Calculated properties

Compound; Space group; Case; Theory; Remark; Result
cubic Ti4C3N; No. 221; -; GGA-PBEsol; -; "frequency of the lowest Γ-point optical mode (negative values denote imaginary frequencies) 296.2 1/cm; total EPC strength λ 0.357; electron MFP at 300 K 10.23 nm"
Ba2SrGa2AsP3; Cm; -; HSE; -; CBM effective mass 0.31 m_0
LiZrSe2; P-3m1; +1.5% uniaxial strain along [0001], other dimensions held; HSE; without LO-TO splitting; highest-frequency Γ mode without LO–TO splitting 309 1/cm
orthorhombic Ti3Os; No. 71; -; HSE; -; frequency of the lowest Γ-point optical mode (negative values denote imaginary frequencies) 155.4 1/cm